Computed values

When the (110) surface of Rb2PdCl3I in Amm2 (10.3 Å film) is calculated with r2SCAN, the γ_surf is 0.19 J m-2.
We ran HISS on the Al(Nb) (q = 0) defect (site 2 of 2) in Ti3Nb2Ru6Al in Pmm2, #25 (supercell of 24 atoms) and found that its electronic density of states near the Fermi level (within about 0.4 eV) is 0.106 states/eV per atom.
We ran r2SCAN+rVV10 on the W(Sb) defect in tetradymite-type Sb2SeTe2 in R-3m, #166 (substitution level 1/14) and found that its calculated E_LUMO − E_HOMO is 0.107 eV.
When Zr7CN6 in C2/m, #12 is calculated with GAM, the electronic density of states near the Fermi level (within about 0.4 eV) is 0.325 states/eV per atom.
When VPd2Au(11-20) in R3m, #160 (slab thickness = 5.5 Å) is calculated with r2SCAN (remark: doubtful), the electronic density of states near the Fermi level (within about 0.2 eV) is 0.632 states/eV per atom, the spin polarisation in the vicinity of the Fermi level is -0.58 % and the max. atomic spin moment ms is 1.960 μB.
We ran r2SCAN on a neutral Ca-on-Sn antisite (13-fold site) in Ca2Au3Sn2 in C2/m (42-atom cell) and found that its electronic density of states near the Fermi level (within about 0.4 eV) is 0.292 states/eV per atom.
We ran rev-vdW-DF2 on the (001) surface of Si3C in Cmcm (10.0 Å film) (remark: doubtful: it includes the strain energy of another functional's geometry) and found that its γ_surf is 1.67 J m-2.
We ran vdW-DF-cx on Mg2Sc3Ni2(110) in Cmmm, #65 (slab thickness = 10.8 Å) (remark: doubtful: it includes the strain energy of another functional's geometry) and found that its γ_surf is 1.70 J m-2.
When Ti4CoAg(101) in P4/mmm, #123 (slab thickness = 11.3 Å) is calculated with r2SCAN+rVV10, the magnetization M is 0.28 μB/atom.
When palladium(II) hexafluoropalladate(IV) in P321, #150 is calculated with SOGGA (remark: doubtful: it includes the strain energy of another functional's geometry), the E_form is -1.20 eV per atom. Experiment gives Pd2F6 (R-3) a formation enthalpy of -967.4 kJ/mol, or -1.253 eV/atom (298.15 K, fluorine bomb calorimetry).
We ran HSE06 on La3RhPt2Sn3(10-10) in P-62m, #189 (slab thickness = 19.7 Å) and found that its electronic density of states near the Fermi level (within about 0.2 eV) is 0.286 states/eV per atom.
When the Ca(Gd) defect in GdP5 in P2_1/m, #11 (substitution level 1/6) is calculated with PBEsol, the a-axis lattice constant is 4.764 Å, the unit-cell parameter b is 9.421 Å, the cell parameter along the c axis is 5.360 Å, the avg. dopant–NN distance (8 neighbors) is 2.970 Å and the ΔV_atom/V_atom is -1.490 %.
We ran r2SCAN on AgIn2SbTe2 in Cmc2_1, #36 and found that its cell volume per atom is 34.9 Å^3/atom.
When a neutral Ca-on-Bi antisite (site 2 of 2) in Ca8AuBi5 in I-4 (28-atom cell) is calculated with r2SCAN, the max. atomic spin moment ms is 0.078 μB.
We ran MACE-MPA-0 (machine-learned potential) on ordered Bi3CuSi0.5Ge0.5Se7 in P3, #143 and found that its cell volume per atom is 27.6 Å^3/atom.
We ran vdW-DF2 on Pt5Cu3 in R-3m, #166 and found that its electronic density of states near the Fermi level (within about 0.4 eV) is 0.704 states/eV per atom.
We ran MACE-MPA-0 (machine-learned potential) on SrNiAl2 in R-3m, #166 and found that its bulk elastic modulus is 60 GPa.
We ran LDA on the H(i) (q = 0) defect in RbNaPtF6 in P312, #149 (27-atom simulation cell, with respect to the elemental phases) (remark: doubtful: it includes the strain energy of another functional's geometry) and found that its energy of formation is -0.01 eV.
We ran HSE06 on Ni2InGa2(10-10) in P-3m1, #164 (slab thickness = 11.0 Å) and found that its calculated band gap is 0.00 eV.
We ran OFR2 on Cd substituting for Bi in Hf6VBi2 in P31m (1 in 6) and found that its electronic density of states near the Fermi level (within about 0.4 eV) is 0.799 states/eV per atom.
When the Zr(Nb) defect in 1T-niobium(IV) telluride (substitution level 1/9) is calculated with HSE06+D3(BJ), the electronic density of states near the Fermi level (within about 0.4 eV) is 0.493 states/eV per atom.
We ran r2SCAN on the Co(Ti) (q = 0) defect in Ti2CoNi2Si4 in P-3m1, #164 (36-atom simulation cell, with respect to the elemental phases) and found that its energy of formation is 1.45 eV.
When SrCaGe(100) in P4/nmm, #129 (slab thickness = 22.0 Å) is calculated with PBEsol, the ionisation energy is 2.87 eV.
We ran r2SCAN on Nb3MoRu2(110) in P4/mmm, #123 (slab thickness = 4.5 Å) and found that its γ_surf is 2.37 J m-2.